{"formula": "Pd6Sb2P", "sg": "P-62m", "xc": "DFT-PBEsol", "wavenumber of the lowest-lying optical phonon at the Brillouin zone centre (negative if imaginary) [cm⁻¹]": 29.86}